DFT results

[DFT (r2SCAN)] CrRh3 (space group #221), +1% (001) biaxial strain: DOS within ~0.2 eV of E_F = 1.027 states/eV per atom, ⟨v_F⟩ = 4.945 10⁵ m/s, spin polarization P close to the Fermi level = 23.31 %, maximum site-projected spin moment = 2.724 μ_B
[DFT (r2SCAN)] Gd3S2F4 (space group #139), -1.5% [001] uniaxial strain: net magnetic moment μ = 2.29 Bohr magnetons per atom
[DFT-PBEsol] AgPS2 (space group #99): mean atomic volume = 17.9 Å3/atom
[DFT (r2SCAN)] ZrTaMo4 (space group #65): enthalpy of formation = -0.11 eV atom⁻¹